Computed values

- vacant oxygen site near the boundary between amorphous SiO₂ and the (010) face of β-phase Ga₂O₃, 3.7 Å from interface 1 on the β-Ga₂O₃ side, 3-fold Ga-coordinated site: HSE06 (remark: one site in one model; this method missed its lab check) isotropic Ga-69 hyperfine coupling of the atom with the most spin (charge state +1) 2483.2 MHz
- Ga on the As sublattice near the interface of an In₀.₅Ga₀.₅As film pseudomorphic to InP(001), In₀.₅Ga₀.₅As side of interface 2, d = 9.6 Å, NN = 2 Ga + 2 In: HSE06 (remark: one site in one model; this method missed its lab check) isotropic Ga-69 hyperfine coupling of the atom with the most spin (charge state -1) -2.4 MHz
- N vacancy with added 2 H near the interface of pseudomorphic Al0.25Ga0.75N on GaN(0001), Ga-face GaN(0001)/Al₀.₂₅Ga₀.₇₅N, interface no. 1, 1.6 Å on the GaN side: HSE06 (remark: one site in one model; this method missed its lab check) isotropic Ga-69 hyperfine coupling of the atom with the most spin (charge state 0) 1064.2 MHz